formula  functional  remark  log10 k at 100 °C (high-pressure limit, k in cm³ molecule⁻¹ s⁻¹)  log10 k at 200 °C (high-pressure limit, k in cm³ molecule⁻¹ s⁻¹)  log10 k at 300 °C (high-pressure limit, k in cm³ molecule⁻¹ s⁻¹)  log10 k at 400 °C (high-pressure limit, k in cm³ molecule⁻¹ s⁻¹)
the gas-phase protolysis TaBr2I3 + HI → TaBrI4 + HBr  transition-state theory with Eckart tunneling on PBE0-D3(BJ)//ωB97X-D3(BJ)  the same calculation in ωB97M-V missed its lab check on rates  -15.8  -15.4  -15.0  -14.7